First-principles data

Within DFT-r2SCAN, ZrHfN2 (P-3m1) (-1.5% [11-20] uniaxial strain) is found to have a N(E) within ~0.2 eV of E_F of 0.270 states/eV per atom, an E_strain of 4.305 meV atom⁻¹ and a uniaxial stress (tension positive) of -7.490 GPa.
Ir3Ta (Pm-3m) (cell parameters taken from FeIr3) was studied in r2SCAN+rVV10, where its N(E) within ~0.2 eV of E_F equals 0.279 states/eV per atom, its average Fermi velocity equals 7.317 10⁵ m/s, its isotropic shear modulus μ (Hill approximation) equals 291.3 GPa, its E_Hill equals 730.1 GPa, its C11 equals 774.7 GPa and its C12 equals 351.9 GPa.
Within DFT (LDA), Al3B5P8 (Pmm2) is found to have an electron effective mass of 0.28 m_e.
Within B3LYP, CuAu-ordered Ga2SbAs (P-4m2) (+2.25% biaxial strain in the (100) plane) (remark: doubtful: it includes the strain energy of another functional's geometry) is found to have an E_strain of -3.717 meV atom⁻¹.